| formula | symmetry | system | theory | remark | result |
|---|---|---|---|---|---|
| V2Au | Fmmm | - | TPSS | - | DOS near E_F (about ±0.4 eV) 0.886 states/eV per atom |
| Zr4P3S | R-3m | Hf substituting for Zr (next to 6 P), 1 in 16 | r²SCAN | doubtful: the cells may differ in a second way, such as a distortion that only some of them made, so their differences needn't come from the stated change | DOS near E_F (about ±0.4 eV) 0.411 states/eV per atom |
| trigonal Nb2C | P-3m1 | Sb dopant on a Nb site (Sb_Nb), on 1 of 18 sublattice sites | r²SCAN | - | DOS near E_F (about ±0.4 eV) 0.355 states/eV per atom |
| trigonal AgZnIn | P3m1 | - | GGA-PBEsol | - | DOS near E_F (about ±0.4 eV) 0.316 states/eV per atom |
| TiCo2NiSi5 | P3m1 | neutral Ni-on-Co antisite (next to 5 Si and 3 Ti), 36-atom cell | r²SCAN | - | DOS near E_F (about ±0.4 eV) 0.349 states/eV per atom |
| TaWGe | P31m | Mo substituting for Ta, 1 in 9 | GGA-PBEsol | - | DOS near E_F (about ±0.4 eV) 0.391 states/eV per atom |
| Zr2PdSi2 | Immm | neutral Pd-on-Si antisite, 35-atom cell | HSE | - | DOS near E_F (about ±0.4 eV) 0.457 states/eV per atom |
| ScV2B6 | P6/mmm | Nb substituting for V, 1 in 12 | HSE | - | DOS near E_F (about ±0.4 eV) 0.241 states/eV per atom |
| tetragonal IrPdZnSn | I-4m2 | neutral Sn vacancy defect (Vac_Sn), 32-site supercell | SOGGA11 | - | DOS near E_F (about ±0.4 eV) 0.316 states/eV per atom |
| orthorhombic Sr2Pt4Ga3As | C222 | neutral Ga vacancy defect (Vac_Ga) (5-fold site), 30-site supercell | r²SCAN | - | DOS near E_F (about ±0.4 eV) 0.335 states/eV per atom |
| orthorhombic VFe2C | Pna2_1 | - | GGA-PBEsol | - | DOS near E_F (about ±0.4 eV) 0.973 states/eV per atom; degree of spin polarisation around E_F -14.67 %; highest spin moment of any atom 0.695 μ_B; mixing energy relative to V3C and Fe3C in the Pnma structure -98.41 meV/atom |
| Ag4GeSb3Te8 | R-3m | Se substituting for Te (next to 3 Ag and 3 Sb), 12.5% Se | HSE | - | DOS near E_F (about ±0.4 eV) 0.221 states/eV per atom |
| rhombohedral MgAu4CuAl2 | R-3m | - | GGA-PBEsol | doubtful | DOS near E_F (about ±0.4 eV) 0.256 states/eV per atom |
| cubic ErPdSb | F-43m | Ir dopant on a Pd site (Ir_Pd), on 1 of 8 sublattice sites | HSE | doubtful | DOS near E_F (about ±0.4 eV) 0.156 states/eV per atom |
| rhombohedral CoCu2Al4 | R-3m | neutral Co-on-Cu antisite (Co_Cu), 28-site supercell | AM05 | - | DOS near E_F (about ±0.4 eV) 0.516 states/eV per atom; degree of spin polarisation around E_F -13.01 %; net spin magnetization integrated over the cell 2.567 μ_B; highest spin moment of any atom 0.655 μ_B |
| Ti2Pt3Zn | C2/m | - | SOGGA | - | DOS near E_F (about ±0.4 eV) 0.684 states/eV per atom; degree of spin polarisation around E_F 0.11 %; highest spin moment of any atom 0.449 μ_B |